## non-crystalline In–Ga–Zn oxide with [In]:[Ga]:[Zn] = 5:1:3, O atom (of a hydroxyl; neighbours Zn at 2.09 Å (which has 4 O), Zn at 2.10 Å (4 O), In at 2.21 Å (5 O); H at 0.983 Å; 0.98 Å from the defect) at an O vacancy holding two H (charge +2; as one H on metal and a hydroxyl; the missing O was bonded to 3 In and 1 Ga; nearest metals Ga at 1.8 Å, In at 2.3 Å, In at 2.3 Å, In at 2.3 Å and In at 3.5 Å)
r2SCAN results
remark: such values missed their lab check; a learned potential made the glass
quadrupole coupling C_Q of ¹⁷O: -5.21 MHz
field-gradient asymmetry η: 0.73

## gaseous CuCl(vtms), name: chloro(vinyltrimethylsilane)copper
B2GP-PLYP-D3(BJ)//ωB97X-D3(BJ) results
remark: not checked against measurements; the double hybrid and the other functionals disagree; an electronic state is unsure
vertical ionization energy: 10.10 eV